First-principles data

With HSE06, we obtain for CeCs2Br6 (P-3m1) (on the lattice of Cs2CeCl6) a second-order elastic constant C33 of 38.22 GPa, a second-order elastic constant C44 of 6.90 GPa, a polycrystalline Poisson's ratio ν (Hill average) of 0.327, an isotropic aggregate VP of 2.743 km s⁻¹, a transverse sound velocity vt of the polycrystalline aggregate of 1.390 km s⁻¹ and a Debye temperature ΘD from the average sound velocity of 142.6 K.

Calculations on Zr6SiAs2 (P-62m) with r2SCAN yield a second-order elastic constant C33 of 218.5 GPa, a second-order elastic constant C44 of 83.96 GPa, a polycrystalline Poisson's ratio ν (Hill average) of 0.261, an isotropic aggregate VP of 5.901 km s⁻¹, a transverse sound velocity vt of the polycrystalline aggregate of 3.354 km s⁻¹ and a Debye temperature ΘD from the average sound velocity of 410.0 K.

With r2SCAN, we obtain for ZnBe3STe3 (R3m) a second-order elastic constant C33 of 129.9 GPa, a second-order elastic constant C44 of 36.28 GPa, a polycrystalline Poisson's ratio ν (Hill average) of 0.236, an isotropic aggregate VP of 4.914 km s⁻¹, a transverse sound velocity vt of the polycrystalline aggregate of 2.888 km s⁻¹ and a Debye temperature ΘD from the average sound velocity of 341.1 K.

With r2SCAN, we obtain for Rb2GeH5F (I4mm) (on the lattice of Rb2SiH5F) a second-order elastic constant C33 of 27.42 GPa, a second-order elastic constant C44 of 10.71 GPa, a polycrystalline Poisson's ratio ν (Hill average) of 0.299, an isotropic aggregate VP of 3.257 km s⁻¹, a transverse sound velocity vt of the polycrystalline aggregate of 1.744 km s⁻¹ and a Debye temperature ΘD from the average sound velocity of 234.1 K.

With r2SCAN, we obtain for Al4NiAg2 (R-3m) a second-order elastic constant C33 of 202.2 GPa, a second-order elastic constant C44 of 37.20 GPa, a polycrystalline Poisson's ratio ν (Hill average) of 0.350, an isotropic aggregate VP of 5.373 km s⁻¹, a transverse sound velocity vt of the polycrystalline aggregate of 2.584 km s⁻¹ and a Debye temperature ΘD from the average sound velocity of 344.6 K.

With PBEsol, we obtain for SnSi4 (I41/amd) (on the lattice of GeSi4) a second-order elastic constant C33 of 157.1 GPa, a second-order elastic constant C44 of 54.17 GPa, a polycrystalline Poisson's ratio ν (Hill average) of 0.330, an isotropic aggregate VP of 6.873 km s⁻¹, a transverse sound velocity vt of the polycrystalline aggregate of 3.463 km s⁻¹ and a Debye temperature ΘD from the average sound velocity of 422.3 K.

With PBEsol, we obtain for Ga3LiCa (I-4m2) (on the lattice of CaZnGa3) a second-order elastic constant C33 of 100.8 GPa, a second-order elastic constant C44 of 36.55 GPa, a polycrystalline Poisson's ratio ν (Hill average) of 0.233, an isotropic aggregate VP of 4.753 km s⁻¹, a transverse sound velocity vt of the polycrystalline aggregate of 2.804 km s⁻¹ and a Debye temperature ΘD from the average sound velocity of 348.4 K.

Calculations on ZrCaSeO6 (P312) (on the lattice of CaZrTeO6) with r2SCAN yield a second-order elastic constant C33 of 91.27 GPa, a second-order elastic constant C44 of 31.93 GPa, a polycrystalline Poisson's ratio ν (Hill average) of 0.265, an isotropic aggregate VP of 5.872 km s⁻¹, a transverse sound velocity vt of the polycrystalline aggregate of 3.320 km s⁻¹ and a Debye temperature ΘD from the average sound velocity of 459.2 K.

Calculations on Hf4Si2CP (P-3m1) with r2SCAN yield a second-order elastic constant C33 of 225.2 GPa, a second-order elastic constant C44 of 130.2 GPa, a polycrystalline Poisson's ratio ν (Hill average) of 0.339, an isotropic aggregate VP of 4.739 km s⁻¹, a transverse sound velocity vt of the polycrystalline aggregate of 2.337 km s⁻¹ and a Debye temperature ΘD from the average sound velocity of 304.3 K.

Calculations on CSe2 (P42/mnm) with rVV10 yield a second-order elastic constant C33 of 10.90 GPa, a second-order elastic constant C44 of 3.19 GPa and a polycrystalline Poisson's ratio ν (Hill average) of 0.380.

Calculations on SrPbF6 (R-3) with r2SCAN yield a second-order elastic constant C33 of 132.5 GPa, a second-order elastic constant C44 of 13.52 GPa, a polycrystalline Poisson's ratio ν (Hill average) of 0.303, an isotropic aggregate VP of 3.622 km s⁻¹, a transverse sound velocity vt of the polycrystalline aggregate of 1.924 km s⁻¹ and a Debye temperature ΘD from the average sound velocity of 268.9 K.

Calculations on Rh3Li2NaSe6 (R-3) with PBEsol yield a second-order elastic constant C33 of 66.64 GPa, a second-order elastic constant C44 of 26.00 GPa, a polycrystalline Poisson's ratio ν (Hill average) of 0.279, an isotropic aggregate VP of 4.108 km s⁻¹, a transverse sound velocity vt of the polycrystalline aggregate of 2.274 km s⁻¹ and a Debye temperature ΘD from the average sound velocity of 284.8 K.

Calculations on NiPtCo2Si2 (P-4m2) with PBEsol yield a second-order elastic constant C33 of 350.8 GPa, a second-order elastic constant C44 of 64.27 GPa, a polycrystalline Poisson's ratio ν (Hill average) of 0.333, an isotropic aggregate VP of 5.800 km s⁻¹, a transverse sound velocity vt of the polycrystalline aggregate of 2.900 km s⁻¹ and a Debye temperature ΘD from the average sound velocity of 414.9 K.

With PBEsol, we obtain for LaBi2O4I (P4/mmm) a second-order elastic constant C33 of 74.89 GPa, a second-order elastic constant C44 of 25.03 GPa, a polycrystalline Poisson's ratio ν (Hill average) of 0.270, an isotropic aggregate VP of 3.758 km s⁻¹, a transverse sound velocity vt of the polycrystalline aggregate of 2.110 km s⁻¹ and a Debye temperature ΘD from the average sound velocity of 261.9 K.

Calculations on RuNiLaGe2 (I-4m2) with PBEsol yield a second-order elastic constant C33 of 157.6 GPa, a second-order elastic constant C44 of 82.38 GPa, a polycrystalline Poisson's ratio ν (Hill average) of 0.275, an isotropic aggregate VP of 5.051 km s⁻¹, a transverse sound velocity vt of the polycrystalline aggregate of 2.816 km s⁻¹ and a Debye temperature ΘD from the average sound velocity of 358.8 K.

With r2SCAN, we obtain for HfTa2SiC4 (P3m1) a second-order elastic constant C33 of 268.5 GPa, a second-order elastic constant C44 of 57.13 GPa, a polycrystalline Poisson's ratio ν (Hill average) of 0.332, an isotropic aggregate VP of 5.513 km s⁻¹, a transverse sound velocity vt of the polycrystalline aggregate of 2.767 km s⁻¹ and a Debye temperature ΘD from the average sound velocity of 387.9 K.

With BEEF-vdW, we obtain for Zr2Ti2O (P4/mmm) a second-order elastic constant C33 of 211.2 GPa, a second-order elastic constant C44 of 69.07 GPa, a polycrystalline Poisson's ratio ν (Hill average) of 0.295, an isotropic aggregate VP of 6.185 km s⁻¹, a transverse sound velocity vt of the polycrystalline aggregate of 3.336 km s⁻¹ and a Debye temperature ΘD from the average sound velocity of 432.5 K.

With r2SCAN, we obtain for NbRuN (P4/nmm) a second-order elastic constant C33 of 453.1 GPa, a second-order elastic constant C44 of 133.7 GPa, a polycrystalline Poisson's ratio ν (Hill average) of 0.277, an isotropic aggregate VP of 7.273 km s⁻¹, a transverse sound velocity vt of the polycrystalline aggregate of 4.041 km s⁻¹ and a Debye temperature ΘD from the average sound velocity of 585.6 K.

Calculations on CdGaCsCl6 (P312) with PBEsol yield a second-order elastic constant C33 of 21.20 GPa, a second-order elastic constant C44 of 6.65 GPa, a polycrystalline Poisson's ratio ν (Hill average) of 0.340, an isotropic aggregate VP of 2.958 km s⁻¹, a transverse sound velocity vt of the polycrystalline aggregate of 1.456 km s⁻¹ and a Debye temperature ΘD from the average sound velocity of 154.6 K.

Calculations on ScNbInC (P-3m1) with r2SCAN yield a second-order elastic constant C33 of 224.8 GPa, a second-order elastic constant C44 of 75.66 GPa, a polycrystalline Poisson's ratio ν (Hill average) of 0.232, an isotropic aggregate VP of 5.944 km s⁻¹, a transverse sound velocity vt of the polycrystalline aggregate of 3.513 km s⁻¹ and a Debye temperature ΘD from the average sound velocity of 450.3 K.

With r2SCAN, we obtain for Rh3W (P63/mmc) a second-order elastic constant C33 of 562.1 GPa, a second-order elastic constant C44 of 131.2 GPa, a polycrystalline Poisson's ratio ν (Hill average) of 0.294, an isotropic aggregate VP of 5.926 km s⁻¹, a transverse sound velocity vt of the polycrystalline aggregate of 3.201 km s⁻¹ and a Debye temperature ΘD from the average sound velocity of 441.0 K.

With r2SCAN, we obtain for SnCdZn2Ca2Ba (R3m) a second-order elastic constant C33 of 34.89 GPa, a second-order elastic constant C44 of 18.99 GPa, a polycrystalline Poisson's ratio ν (Hill average) of 0.258, an isotropic aggregate VP of 3.453 km s⁻¹, a transverse sound velocity vt of the polycrystalline aggregate of 1.971 km s⁻¹ and a Debye temperature ΘD from the average sound velocity of 211.9 K.

With vdW-DF3-opt2, we obtain for Mg5Na (P6/mmm) a second-order elastic constant C33 of 58.87 GPa, a second-order elastic constant C44 of 16.70 GPa, a polycrystalline Poisson's ratio ν (Hill average) of 0.234, an isotropic aggregate VP of 5.621 km s⁻¹, a transverse sound velocity vt of the polycrystalline aggregate of 3.313 km s⁻¹ and a Debye temperature ΘD from the average sound velocity of 365.4 K.

With r2SCAN, we obtain for HfZr4In (P4/mmm) a second-order elastic constant C33 of 115.7 GPa, a second-order elastic constant C44 of 55.14 GPa, a polycrystalline Poisson's ratio ν (Hill average) of 0.331, an isotropic aggregate VP of 4.258 km s⁻¹, a transverse sound velocity vt of the polycrystalline aggregate of 2.142 km s⁻¹ and a Debye temperature ΘD from the average sound velocity of 251.9 K.

Calculations on Hf2Si (I4/mcm) with BEEF-vdW yield a second-order elastic constant C33 of 275.0 GPa, a second-order elastic constant C44 of 122.8 GPa, a polycrystalline Poisson's ratio ν (Hill average) of 0.213, an isotropic aggregate VP of 4.982 km s⁻¹, a transverse sound velocity vt of the polycrystalline aggregate of 3.007 km s⁻¹ and a Debye temperature ΘD from the average sound velocity of 373.1 K.

With r2SCAN, we obtain for ZnMg2Sb2 (P3m1) a second-order elastic constant C33 of 87.60 GPa, a second-order elastic constant C44 of 13.57 GPa, a polycrystalline Poisson's ratio ν (Hill average) of 0.312, an isotropic aggregate VP of 4.016 km s⁻¹, a transverse sound velocity vt of the polycrystalline aggregate of 2.099 km s⁻¹ and a Debye temperature ΘD from the average sound velocity of 240.2 K.

With PBEsol, we obtain for Rb2TeCl4I2 (I4/m) (on the lattice of Cs2TeCl4I2) a second-order elastic constant C33 of 10.15 GPa, a second-order elastic constant C44 of 4.74 GPa, a polycrystalline Poisson's ratio ν (Hill average) of 0.316, an isotropic aggregate VP of 1.835 km s⁻¹, a transverse sound velocity vt of the polycrystalline aggregate of 0.951 km s⁻¹ and a Debye temperature ΘD from the average sound velocity of 96.20 K.

Calculations on CePtSi (P63/mmc) (on the lattice of CeNiSi) with r2SCAN yield a second-order elastic constant C33 of 184.6 GPa, a second-order elastic constant C44 of 55.56 GPa, a polycrystalline Poisson's ratio ν (Hill average) of 0.369, an isotropic aggregate VP of 4.901 km s⁻¹, a transverse sound velocity vt of the polycrystalline aggregate of 2.233 km s⁻¹ and a Debye temperature ΘD from the average sound velocity of 282.9 K.

Calculations on FeRbF6 (R-3m) with r2SCAN yield a second-order elastic constant C33 of 46.01 GPa, a second-order elastic constant C44 of 2.52 GPa, a largest atomic spin magnetic moment of 2.507 μ_B and a polycrystalline Poisson's ratio ν (Hill average) of 0.337.

With PBEsol, we obtain for Sr3B2O6 (R-3c) a second-order elastic constant C33 of 76.92 GPa, a second-order elastic constant C44 of 14.88 GPa, a polycrystalline Poisson's ratio ν (Hill average) of 0.345, an isotropic aggregate VP of 5.245 km s⁻¹, a transverse sound velocity vt of the polycrystalline aggregate of 2.554 km s⁻¹ and a Debye temperature ΘD from the average sound velocity of 360.5 K.

With LDA, we obtain for PdAg6 (R-3) a second-order elastic constant C33 of 240.4 GPa, a second-order elastic constant C44 of 36.09 GPa, a polycrystalline Poisson's ratio ν (Hill average) of 0.369, an isotropic aggregate VP of 4.259 km s⁻¹, a transverse sound velocity vt of the polycrystalline aggregate of 1.938 km s⁻¹ and a Debye temperature ΘD from the average sound velocity of 259.2 K.

Calculations on Al3NiNb2 (R-3m) with PBEsol yield a second-order elastic constant C33 of 317.9 GPa, a second-order elastic constant C44 of 110.9 GPa, a polycrystalline Poisson's ratio ν (Hill average) of 0.225, an isotropic aggregate VP of 7.201 km s⁻¹, a transverse sound velocity vt of the polycrystalline aggregate of 4.287 km s⁻¹ and a Debye temperature ΘD from the average sound velocity of 577.8 K.